Simulation summary

## interstitial H in amorphous InGaZnO4 of low density (4.75 g/cm³), 168-atom sample no. 8, Fermi level at the conduction band minimum, against ½H2
r²SCAN results
remark: a learned potential made the glass; the activation energy is too high, to judge by measurements
formation plus migration energy for long-range diffusion, from the lowest-energy site, charge state +1: 0.29 eV